First-principles data

AlSb (F-43m), As on Al's site, neutral; PBEsol (remark: from a small supercell, whose images affect the defect strongly); distance between As and its 4 nearest Sb neighbours 2.78 Å; stretching force constant between arsenic and each of its 4 nearest antimony atoms 3.8 eV/Å²